First-principles data

C on Hf's site near the interface of monoclinic HfO2(001) on amorphous SiO2, 0.4 Å into the monoclinic HfO2 from interface 2, at a site bonded to 7 O by TASK (remark: one site in one model; a metastable level in HSE06; includes a wider rearrangement of the stack; the same calculation in HSE06 missed its lab check) => CTL (+1/0) relative to the m-HfO2 VBM 0.38 eV, CTL (0/-1) relative to the m-HfO2 VBM 5.21 eV